DFT results

| Crystal | Space group | Theory | Remark | ΔE_f [eV atom⁻¹] |
|---|---|---|---|---|
| scandium orthotantalate | P-4m2, tetragonal | RPBE | doubtful: it includes the strain energy of another functional's geometry | -2.8 |